Simulation summary

Ru(0001) (clean surface), reaction Ru(PhEt)(Et-chd) → Ru(PhEt)* + Et-chd* (Ru(PhEt)(Et-chd) = (1-ethyl-1,4-cyclohexadiene)(ethylbenzene)ruthenium) at a full inhibitor layer of ethanol (bound by EtOH → C2H5O* + ½ H2; 5.7 per nm²), less one molecule per cell,, 1.57 nm² cell; optB88-vdW//r²SCAN+rVV10 (remark: not checked against measurements; the inhibitors move aside, over an unknown barrier; the top may be a constrained point on the way into the layer); transition-state energy (relative to the separated reactants) 1.00 eV; shift of the transition-state energy by the inhibitor (inhibited less uninhibited surface, each at its best site) 2.82 eV
sublimation 1/2 Hf2(C5H12N3)6Cl2(s) → HfC15ClH36N9(g) (C5H12N3 has SMILES CN(C)C(=[N-])N(C)C), molecular crystal, space group P-1, 1 formula unit per primitive cell; r²SCAN-D4//rev-vdW-DF2 (remark: the same calculation in rev-vdW-DF2 missed its lab check on differences between like compounds); static sublimation energy (no vibrations) 190.9 kJ/mol; sublimation enthalpy at 298 K (estimated as the static energy minus 2RT) 185.9 kJ/mol
interstitial O near the interface of amorphous HfO2 on amorphous In3GaZn2O8, 5.8 Å into the amorphous In3GaZn2O8 from interface 2, bonded to 1 O at charge +2, bonded to 1 Ga + 2 In + 1 Zn at charge -2, Fermi level at the VBM of amorphous In3GaZn2O8, against O2 molecules; HISS (remark: one site in one model; includes a wider rearrangement of the stack; the defect moves or rebonds away from this site; not converged with the cell's size; not checked against measurements); formation energy (charge +2) -2.05 eV
InGaZnO4 in the amorphous phase, O atom (of a hydroxyl; neighbours Ga at 2.02 Å (which has 5 O), Ga at 2.08 Å (4 O), Zn at 2.10 Å (5 O); H at 0.971 Å; 0.97 Å from the defect) at an O vacancy holding two H (charge +2; as one H on metal and a hydroxyl; the missing O was bonded to 1 In and 2 Ga; nearest metals Ga at 1.9 Å, Ga at 2.1 Å, In at 2.3 Å, Zn at 2.9 Å and Zn at 3.1 Å); HSE06 on r²SCAN geometries (remark: such values missed their lab check; a learned potential made the glass; includes a lasting rearrangement of the glass); quadrupole coupling C_Q of ¹⁷O -6.03 MHz; field-gradient asymmetry η 0.28